Calculated properties

MnFe2Pt2Ni(110) surface [No. 123] (3.8 Å thick film) was studied in r2SCAN meta-GGA (remark: not the ground state; doubtful), where its workfunction equals 4.79 eV.